Computed values

compound & space group & functional & remark & BaAgCuSe$_{2}$–BaAgCuS$_{2}$ mixing energy (Cmme endmembers as reference) [meV/atom] \\
\hline
Ba2Ag2Cu2SeS3 & Cm & HSE06 & doubtful: the cell and its end members may not have kept one structure & 2.648 \\